diamond cubic Si (Fd-3m), Cu at a substitutional site, charge +1, spin 1, about C3v symmetry, nucleus: Si with 4 Si at 2.35 to 2.36 Å, 3.85 Å from the atom with the most spin, mean of 6 alike; DD-PBE0 on HSE06 geometries (remark: the ground state is unsure; the isotropic part lacks core polarization); isotropic ²⁹Si hyperfine coupling a: -2.89 MHz; axial ²⁹Si hyperfine coupling b (A∥ = a + 2b): -2.15 MHz